## gas-phase reaction SiCl2(CH3)2 → C2H6 + SiCl2
ωB97M-V//PBE0-D3(BJ) results
remark: not checked against measurements
molar enthalpy of reaction at 298 K: 209.6 kJ mol⁻¹